First-principles data

As2 Cu2 K3 Rb1 (Pm) by r2SCAN+rVV10 -> V/N 28 Å³/atom
Cl6 In2 La1 Li1 (C2/m) by r2SCAN+rVV10 -> per-atom electron population of the occupied La(5d) states 1.6, per-atom electron population of the occupied La(4f) states 0.2, centroid of the occupied La 4f PDOS (E_VBM = 0) -1.93 eV, per-atom electron population of the occupied In(5s) states 1.9, centroid of the occupied In 5s PDOS (E_VBM = 0) -1.76 eV, per-atom electron population of the occupied In(5p) states 0.7
B2 PdAl by r2SCAN -> V/N 14 Å³/atom
Li2MoOF5 (Cm) by r2SCAN+U -> mean local plus induced spin moment per Mo atom 1 μB
Sc₂CH₂ (P3̄m1) by r2SCAN -> free-carrier plasma frequency 2.03 eV, vF,rms 4.08 ×10⁵ m/s, ρλ 57.0 ×10⁻¹⁶ Ω m², minimum unscreened plasma frequency 1.92 eV, maximum Drude plasma frequency 2.24 eV, ρ0λ along the best axis 45.9 ×10⁻¹⁶ Ω m²
O26 S4 Te4 Y4 (P1̄) by r2SCAN -> elastic modulus c11 60.3 GPa, elastic modulus c12 33.3 GPa, elastic modulus c13 -9.2 GPa, elastic modulus c22 66.4 GPa, elastic modulus c23 2.2 GPa, elastic modulus c33 75.8 GPa
Bi2 Ge1 O5 (Cmc2₁) by r2SCAN -> conduction-band effective mass 0.56 m₀
Cd1 Mg1 Se2 (Pmc2₁) by r2SCAN+rVV10 shifted to the HSE06 gap -> calculated absorption edge offset above Eg 0.05 eV, direct-transition absorption onset at α = 10 × 10⁴ cm⁻¹ 3.81 eV, absorption coefficient at 589 nm from direct transitions 0.00 per μm, photovoltaic efficiency limit of a 0.5 μm film from direct optical transitions 10.1 %
Cl12 Cs1 Li3 Sr4 (Im3̄) by HSE06 -> calculated band gap 6.6 eV
Ir1 S1 Te2 Y4 (P2/m) by r2SCAN+rVV10 -> rigidity modulus 37.7 GPa, Young's modulus 96.3 GPa, Poisson ratio 0.28, ρ 6.66 g/cc, B 71.5 GPa, AU 0.67
Ga3 Hf1 Zr5 (P6₃/mcm) by r2SCAN -> per-atom electron population of the occupied Hf(5d) states 3.0, barycentre of the filled part of the Hf 5d band referenced to the Fermi energy -1.46 eV, per-atom electron population of the occupied Zr(4d) states 3.1, barycentre of the filled part of the Zr 4d band referenced to the Fermi energy -1.47 eV, per-atom electron population of the occupied Ga(4s) states 1.1, barycentre of the filled part of the Ga 4s band referenced to the Fermi energy -6.61 eV
Ga9 Ni2 Sr3 (Immm) by r2SCAN -> CIELAB lightness L* 79, a* value -2, yellowness (b*) 4, chroma (C*ab) 4
B1 Se2 Th3 (C2/m) by r2SCAN+rVV10 -> CIELAB lightness L* 65, a* value -2, yellowness (b*) 6, chroma (C*ab) 6
Zr3C2 (C2/m) by r2SCAN -> ρλ along the worst axis 26.5 ×10⁻¹⁶ Ω m²
Br6 Ce1 Sc1 (P3̄1m) by r2SCAN+rVV10 -> conduction-band effective mass 13.00 m₀
Ge1 Hf1 Rh4 Zn2 (P4/mmm) by r2SCAN -> V/N 14 Å³/atom
Bi5 Y3 Zr1 (P6₃/mcm) by r2SCAN+rVV10 -> minimum Zr–Bi interatomic distance 3.02 Å, distance between nearest bismuth atoms 3.19 Å, minimum Y–Bi interatomic distance 3.22 Å
B4 Ce1 Re1 (Pbam) by r2SCAN -> EFG tensor eigenvalue Vzz for Re -4.23 ×10²¹ V/m², η of the EFG at Re 0.47, Re quadrupolar coupling constant CQ (absolute value) 198 MHz, Re NQR frequency ν_NQR (highest line) 57.2 MHz
C1 Te2 Y4 (C2/m) by r2SCAN+rVV10 -> mean atoms-in-molecules (AIM) charge on Y 1.40 e, mean atoms-in-molecules (AIM) charge on C -2.40 e, mean atoms-in-molecules (AIM) charge on Te -1.61 e
I3 Si1 (R3̄) by HSE06 -> calculated minimum direct band gap 3.79 eV, bandgap calculated with spin–orbit coupling (SOC) 3.53 eV, calculated SOC-corrected minimum direct gap 3.61 eV
Pt1 Sn1 Sr1 (Pnma) by r2SCAN -> elastic modulus c11 116 GPa, elastic modulus c12 41.8 GPa, elastic modulus c13 60.8 GPa, elastic modulus c22 130 GPa, elastic modulus c23 66.6 GPa, elastic modulus c33 113 GPa
Li2 Pb2 Pd1 (Fddd) by r2SCAN -> interband imaginary permittivity ε″ at 0.5 eV 62, interband imaginary permittivity ε″ at 0.75 eV 30, interband imaginary permittivity ε″ at 1 eV 27, interband imaginary permittivity ε″ at 1.25 eV 21, interband imaginary permittivity ε″ at 1.5 eV 11, interband imaginary permittivity ε″ at 2 eV 7.8
Cu1 Rh2 Ta1 (Fm3̄m) by r2SCAN -> free-carrier plasma frequency 3.47 eV, vF,rms 5.21 ×10⁵ m/s, ρλ 23.4 ×10⁻¹⁶ Ω m²
C₅H₁₁CuN₃O₃ (P1̄) by r2SCAN+rVV10 -> per-atom electron population of the occupied Cu(3d) states 9.3, centroid of the occupied Cu 3d PDOS (E_VBM = 0) -2.05 eV, per-atom electron population of the occupied C(2p) states 2.4, centroid of the occupied C 2p PDOS (E_VBM = 0) -6.46 eV, per-atom electron population of the occupied O(2p) states 4.4, centroid of the occupied O 2p PDOS (E_VBM = 0) -4.77 eV